Calculations on a NiMgLa4(111) slab (F-43m) (another cut, no spin) with GGA-PBEsol yield a surface energy of 0.97 J m-2.
Calculations on AlP (Pm-3n) with a fit to the RPA's screening (on r²SCAN's bands) yield a screening parameter μ of 1.12 Å⁻¹.